First-principles data

Compound; Symmetry; Case; Functional; Remark; Result
hydroxylated m-HfO2(001) slab with 7.6 bridge-bonded OH per nm² of surface; -; "O atom (in CHO2; bonded to C, and to Hf of the surface) of reacted HCOOH (split into CHO2 (on Hf) and H (on O)), coverage 0.95 per nm²"; HSE06 ΔSCF on r2SCAN+rVV10 geometries; "not checked against measurements; other products may be lower"; O 1s core-electron binding energy shift (ΔCEBE) relative to O bound to C in an isolated HCOOH molecule -1.83 eV
alpha-quartz GeO2; P3121; F on O's site next to Si on Ge's site, charge +1, atom: O with 1 Si at 1.62 Å and 1 Ge at 1.74 Å, 1.6 Å from the defect; r2SCAN ΔSCF; such values missed their lab check; "ΔBE(O 1s) vs. defect-free bulk 0.66 eV; initial-state component of the oxygen 1s XPS chemical shift, referenced to the defect-free host 0.20 eV; final-state contribution to the O 1s core-level shift relative to the perfect crystal 0.46 eV"
amorphous Al2O3/amorphous InGa3Zn2O8 heterostructure; -; "O atom (bonded to 4 Al at 1.94 to 2.17 Å; 2.7 Å from the defect's centre; 2.0 Å into the amorphous Al2O3 from the interface) at an O vacancy (charge +2; 1.9 Å into the amorphous Al2O3 from the interface) in a stack"; HSE06 ΔSCF; "atoms' shifts narrowly missed their lab check; one small model of the interface"; O 1s core-level shift with respect to the mean binding energy in the interior of a-Al2O3 without the defect 1.01 eV
a-InGaZnO (In:Ga:Zn = 3:2:1); -; "O atom (neighbours Ga at 1.85 Å (which has 4 O), Ga at 2.00 Å (4 O), In at 2.21 Å (6 O), In at 2.32 Å (5 O); 3.21 Å from the defect) at interstitial H (charge -1; as H on metal; nearest metals In at 1.8 Å, In at 1.9 Å, Ga at 2.9 Å, Ga at 3.0 Å and Ga at 3.1 Å)"; r2SCAN ΔSCF; "not checked against measurements; a learned potential made the glass; usually not the lowest form at this charge; includes a lasting rearrangement of the glass; without the cell's charged background, about 0.2 eV higher per unit of positive charge"; O 1s BE shift vs. mean O BE of the defect-free film 0.43 eV
amorphous In-Ga mixed oxide with a molar In-to-Ga ratio of 1:2; -; O atom (neighbours Ga at 1.88 Å (which has 5 O), Ga at 1.92 Å (5 O), In at 2.06 Å (5 O)), defect-free, quenched sample 8; HSE06 ΔSCF on r2SCAN geometries; "not checked against measurements; a learned potential made the glass"; O 1s BE shift vs. mean O BE of the defect-free film -0.17 eV
a-Al2O3 on bixbyite-type In2O3(001); -; "O atom (bonded to 1 H at 0.99 Å and 2 In at 2.26 to 2.30 Å; bonded to the added H; 4.5 Å into the bixbyite In2O3 from the interface) at Mg on In's site with added H (charge 0; 3.8 Å into the bixbyite In2O3 from the interface) in a stack"; HSE06 ΔSCF; "atoms' shifts narrowly missed their lab check; one small model of the interface"; core-level O 1s binding-energy shift (relative to the mean line inside the bixbyite In2O3 without the defect) 1.51 eV
gaseous tricarbonyl(nitrosyl)cobalt (Co(CO)3(NO)); -; O atom (bonded to N), isolated molecule; all-electron r2SCAN ΔSCF on r2SCAN+rVV10 geometries; -; E_B(O 1s) − E_B(O 1s of O bonded to 2 H in gas-phase H2O) 0.30 eV
clean Si(100)-p(2×2) with buckled dimers; -; "O atom (in O4Ru; bonded to Ru, and to Si of the surface; O-Ru 2.04 Å, O-surface Si 1.60 Å; one of 2 alike) of reacted RuO4 (inserted into a surface Si-Si bond), coverage 0.85 per nm²"; HSE06 ΔSCF on r2SCAN+rVV10 geometries; "not checked against measurements; other products may be lower"; O 1s core-electron binding energy shift (ΔCEBE) relative to O bound to Ru in an isolated RuO4 molecule -4.62 eV
SiO2 on a 4H-SiC(11-20) substrate; -; "O atom (bonded to 3 Si at 1.79 to 1.84 Å; 0.3 Å from the defect's centre; 1.0 Å into the 4H-SiC from the interface) at a C vacancy (charge +2; 0.8 Å into the 4H-SiC from the interface) in a stack"; HSE06 ΔSCF; "atoms' shifts narrowly missed their lab check; one small model of the interface; atoms move off their sites; includes this model's interface dipole"; O 1s core-level shift with respect to the mean binding energy in the interior of a-SiO2 without the defect 1.93 eV
amorphous In-Zn mixed oxide with a molar In-to-Zn ratio of 1:2; -; "O atom (of a hydroxyl; neighbours Zn at 1.88 Å (which has 4 O), In at 2.13 Å (5 O); H at 1.016 Å; 1.02 Å from the defect) at interstitial H (charge +1; as a hydroxyl; nearest metals Zn at 2.3 Å, In at 2.7 Å, Zn at 2.8 Å, In at 2.9 Å and Zn at 3.0 Å)"; HSE06 ΔSCF on r2SCAN geometries; "a learned potential made the glass; includes a lasting rearrangement of the glass; without the cell's charged background, about 0.2 eV higher per unit of positive charge"; O 1s BE shift vs. mean O BE of the defect-free film 0.97 eV
amorphous In-Zn oxide (In:Zn = 2:1); -; O atom (neighbours Zn at 2.18 Å (which has 4 O), In at 2.21 Å (6 O), In at 2.23 Å (5 O), In at 2.28 Å (6 O)), defect-free, quenched sample 5; r2SCAN ΔSCF; "not checked against measurements; a learned potential made the glass"; O 1s BE shift vs. mean O BE of the defect-free film -0.15 eV
amorphous In-Zn mixed oxide with a molar In-to-Zn ratio of 5:1; -; "O atom (neighbours In at 2.12 Å (which has 6 O), In at 2.17 Å (5 O), In at 2.17 Å (5 O), In at 2.43 Å (6 O); 3.64 Å from the defect) at an O vacancy holding one H (charge +1; as H on metal; the missing O was bonded to 3 In; nearest metals In at 1.9 Å, In at 2.0 Å, In at 2.1 Å, Zn at 3.5 Å and In at 3.5 Å)"; LAK ΔSCF on r2SCAN geometries; "not checked against measurements; a learned potential made the glass; without the cell's charged background, about 0.2 eV higher per unit of positive charge"; O 1s BE shift vs. mean O BE of the defect-free film -0.30 eV